| compound | symmetry | system | method | remark | result |
|---|---|---|---|---|---|
| Ba₆MoWO₁₂ | R-3, No. 148 | (10-10) biaxial strain, ε∥ = +2%, ε⊥ = 0 | PBEsol | doubtful | mean electron mass 1.69 electron masses |
| SnCdSe₂ | P3m1, No. 156 | - | GW (G0W0@HSE06) | - | calculated smallest direct gap 1.381 eV |
| RhTeBr | P3m1, No. 156 | - | vdW-DF | - | elastic constant C33 23.76 GPa; elastic constant C44 6.32 GPa; Poisson's ratio (Hill average) 0.294 |
| Nb₆ZnBi₂ | P-62m, No. 189 | - | r2SCAN | - | density of states within about 0.2 eV of the Fermi level 0.657 states/eV per atom; shear modulus (Hill average) 45.87 GPa; Young's modulus (Hill average) 123.8 GPa; elastic constant C11 199.1 GPa; elastic constant C12 127.8 GPa; elastic constant C13 97.49 GPa |
| ScIn2SiTe2 | C2/c | at 1 GPa | r2SCAN | - | density of states within about 0.4 eV of the Fermi level 0.276 states/eV per atom |
| Zn₂PbS₃ | P-3m1, No. 164 | - | PBEsol | - | energy of formation -0.52 eV per atom |
| α-CdP₂ | - | biaxially strained by -1% in the (100) plane | optB88-vdW | - | mean electron mass 0.51 electron masses |
| C₇H₃F₂N | P2₁/m, No. 11 | pressure: 4 GPa | LDA | doubtful | hole mass (harmonic mean over directions) 2.219 m_e |